DFT results

[DFT-HSE06] Mg3CrN4 (Pmn21), C substituting for N (site 2 of 3), 1 in 16: theoretical largest energy gap near the Fermi level = 1.210 eV, theoretical E_LUMO − E_HOMO = 1.210 eV, M_tot per cell = 1 Bohr magnetons, maximum spin magnetic moment on a single atom = 0.387 Bohr magnetons
[DFT-r2SCAN] tetragonal Hf₃Co₂Cu (P4/mmm, tetragonal), point defect Pd_{Cu}, substitution level 1/4: cell parameter a = 3.191 Å, c-axis length = 9.629 Å, doped-site bond distance d_avg, averaged over the 8 nearest neighbours = 2.829 Å, volume change per atom = 3.640 %
[DFT-r2SCAN] monoclinic SiGe (C2, monoclinic), (100) facet, H-capped slab of thickness 7.9 Å: theoretical band gap = 1.99 eV; vs experiment: Si0.5Ge0.5 (alloy, amorphous): optical gap = 1.45 eV (film, hydrogenated a-Si,Ge:H, about 50 at.% Ge, glow discharge, Tauc plot)
[PET-OMat-S (machine-learned potential)] monoclinic ZrTiSn₂S₈ (P2/m, monoclinic), point defect Te_{S} (next to 2 Sn and 1 Zr), substitution level 1/16 (remark: doubtful: it includes the strain energy of another functional's geometry): substitution energy E_sub = 0.66 eV
[TASK] tetragonal Co₃GaAl₂ (P4/mmm, tetragonal), point defect Cu_{Ga}, substitution level 1/4: average DOS within approximately ±0.4 eV of the Fermi level = 0.375 states/eV per atom
[BEEF-vdW] orthorhombic TiTaPtAl₃ (Amm2, orthorhombic), point defect Au_{Pt}, substitution level 1/6 (remark: doubtful: it includes the strain energy of another functional's geometry): substitution energy E_sub = 1.04 eV
[DFT-r2SCAN] TlHBr2, (100) film, about 7 Å thick (on the ordered crystal's own axes), with Cl for the outermost Br: theoretical band gap = 3.30 eV
[DFT-PBEsol] Ca8Ga2Si (C2/m), (100) surface, 8.5 Å film: WF = 2.81 eV
[DFT-HSE06] monoclinic GaPb₁₅S₈Te₈ (Cm, monoclinic): theoretical largest energy gap near the Fermi level = 0.254 eV, theoretical E_LUMO − E_HOMO = 0.000 eV
[DFT-r2SCAN] monoclinic Y₄Ga₂Sn₃Ge (Cm, monoclinic): formation energy per atom = -0.70 eV/atom
[HISS] tetragonal Nb₄WSi₃ (I4/mcm, tetragonal), (101) facet, 9.0 Å thick: WF = 4.11 eV
[SevenNet-0 (machine-learned potential)] triclinic Co₈P₈Te₅Se₃ (P1, triclinic): arithmetic mean of the Voigt and Reuss shear moduli = 37.16 GPa, Hill-averaged Young's modulus = 100.2 GPa, highest phonon frequency at q = 0 for the cell used in the calculation = 346.0 1/cm, mixing enthalpy with respect to Pbca CoPSe and Pbca CoPTe = 7.423 meV atom⁻¹, Hill-averaged Poisson ratio = 0.348, longitudinal wave velocity of the polycrystalline aggregate = 4.806 km s⁻¹
[DFT (LDA)] orthorhombic ZrCuGa (Pnma, orthorhombic), (100) facet, 9.7 Å thick: theoretical band gap = 0.00 eV
[DFT-r2SCAN] La₅P₄As, (001) slab, ~11 Å thick ({110} of the parent cubic lattice), outermost La replaced by Nd: WF = 3.53 eV
[DFT-r2SCAN] monoclinic SrCaAuO₂Cl (P2/m, monoclinic): volume per atom = 20.5 Å^3/atom
[DFT-HSE06] trigonal Hf₂Ti₃N₄ (P3̄m1, trigonal), point defect C_{N} (site 2 of 2), substitution level 1/16: average DOS within approximately ±0.4 eV of the Fermi level = 0.317 states/eV per atom
[DFT-PBEsol] MnNi2Zn (Fm-3m), neutral Zn vacancy, 32-atom cell, from the pure elements: formation energy = 2.23 eV
[DFT-PBEsol] orthorhombic WMoIrAg (Pmma, orthorhombic): incompressibility = 277 GPa
[DFT-r2SCAN] Hf4C2AsSe (P-6m2), (11-20) surface, 5.1 Å film: surface energy γ = 2.25 J/m^2
[DFT (LDA)] hexagonal Mg₃Pt₃Zn₂ (P6₃/mcm, hexagonal), point defect Al_{Zn}, substitution level 1/8 (remark: doubtful: it includes the strain energy of another functional's geometry): substitution energy E_sub = -0.82 eV
[PBEsol+D3(BJ)] In4Bi (C2/m), (010) surface, 9.4 Å film: WF = 3.99 eV
[DFT-r2SCAN] monoclinic TiTaO₄ (P2/c, monoclinic), (001) facet, 7.5 Å thick: nearest-neighbor distance averaged over all atoms = 1.914 Å, film thickness (nucleus to nucleus) = 6.667 Å, shortest interatomic distance d_min = 1.845 Å
[DFT (LDA)] orthorhombic TiNbO₄ (Pmma, orthorhombic), (100) facet, 7.8 Å thick (remark: doubtful: it includes the strain energy of another functional's geometry): surface energy γ = 0.75 J/m^2
[DFT-PBEsol] tetragonal NbMo₂ (I4/mmm, tetragonal): lowest zone-center optical phonon frequency (negative if imaginary) = 195.7 1/cm